Computed values

When Al₂Se₂S (#8) is calculated with PBEsol+D3 (remark: doubtful: it includes the strain energy of another functional's geometry), the mixing enthalpy with respect to P3m1 Al₂Se₃ and P3m1 Al₂S₃ is 5.808 meV atom⁻¹.